non-crystalline In–Ga–Zn oxide with [In]:[Ga]:[Zn] = 4:2:3, O atom (neighbours Zn at 1.96 Å (which has 3 O), Zn at 2.00 Å (4 O), In at 2.16 Å (5 O), In at 2.20 Å (4 O); 2.58 Å from the defect) at an O vacancy (charge 0; the missing O was bonded to 2 In and 1 Zn; nearest metals In at 1.8 Å, Zn at 2.0 Å, In at 2.1 Å, In at 3.5 Å and Ga at 3.5 Å) / HSE06 ΔSCF on r²SCAN geometries (remark: not checked against measurements; a learned potential made the glass) / core-level O 1s binding-energy shift (relative to its element's mean in the defect-free film): 0.24 eV